First-principles data

Calculations on gaseous W(C2Me2)(CO)5⁻ (doublet, in loosely held pieces, anion of: (2-butyne)pentacarbonyltungsten) with ωB97X-D3(BJ) yield a shortest d(W–C) of 1.948 angstrom.